r2SCAN run on an N dangling bond (backed by two Si) with added OH near the interface of nitrided SiO2 on Si(001), 2.0 Å into the amorphous SiO2 from interface 2 (remark: one site in one model; shallow levels aren't counted; a lower structure may be missing) finished: equilibrium charge state for any Fermi level position in the Si gap = 0.00 e